First-principles data

1. alpha-Al2O3 (R-3c), N on O's site next to interstitial Cu, charge +1, spin 1/2, about C1 symmetry: HSE06 net spin on all the Al atoms 0.01 electrons, net spin on all the Cu atoms 0.63 electrons, net spin on all the N atoms 0.16 electrons, net spin on all the O atoms 0.20 electrons
2. AlN (aluminum nitride), tungsten replacing aluminum, charge state +1, S = 1, approximately C_3v symmetry: PBEsol on HSE06 geometries net spin on all the Al atoms 0.21 electrons, net spin on all the N atoms 0.47 electrons, net spin on all the W atoms 1.32 electrons